DFT results

InYAl<sub>2</sub>N<sub>4</sub> [P-42m], +1% equibiaxial strain in (110) | PET-OMAD-S (machine-learned potential) | strain energy per atom: 2.313 meV atom⁻¹ | direction-averaged in-plane stress σ<sub>ip</sub> (positive for tension): 2.791 GPa
Au3Ag4In5 [Cm], -1.5% biaxial strain in the (010) plane | PBEsol (remark: doubtful) | strain energy per atom: 3.647 meV atom⁻¹
In5Al3P7As [Cm], -1.5% biaxial strain in the (001) plane | PBEsol | strain energy per atom: 3.436 meV atom⁻¹ | direction-averaged in-plane stress σ<sub>ip</sub> (positive for tension): -1.554 GPa
TiInN2 [C2/m], +0.5% uniaxial strain along [010] | MACE-MPA-0 (machine-learned potential) | strain energy per atom: 0.198 meV atom⁻¹ | longitudinal stress in uniaxial tension (+) or compression (−): 1.085 GPa
Ga<sub>2</sub>InBAs<sub>4</sub> [Pm], +3.6% (001) biaxial strain, out-of-plane dimension fixed | GFN1-xTB (tight binding) | strain energy per atom: 26.24 meV atom⁻¹ | direction-averaged in-plane stress σ<sub>ip</sub> (positive for tension): 5.104 GPa
TiSn<sub>2</sub>S<sub>5</sub>Se [P3m1], +0.75% uniaxial strain parallel to [0001] | rev-vdW-DF2 | strain energy per atom: 0.027 meV atom⁻¹ | longitudinal stress in uniaxial tension (+) or compression (−): 0.189 GPa
Zr<sub>2</sub>FePt<sub>3</sub> [R-3m], shear strain of +5.4% between the [0001] and [1-100] directions | EAM (force field) | strain energy per atom: 7.726 meV atom⁻¹ | shearing stress: 2.682 GPa
TaNbMo<sub>2</sub>P<sub>4</sub> [Amm2], +1.5% equibiaxial strain in (001) | MACE-MPA-0 (machine-learned potential) | strain energy per atom: 8.472 meV atom⁻¹ | direction-averaged in-plane stress σ<sub>ip</sub> (positive for tension): 5.935 GPa